Simulation summary

Crystal; Symmetry; System; measured; Method; Calculated electronic band gap [eV]
B1 lithium chloride; -; -; band gap = 9.5 eV (rock-salt, approximate); GGA-PBE; 6.46
Al3ScO6; R3, No. 146; under biaxial strain of -1.5% in the (0001) plane; -; PBE0; 8.11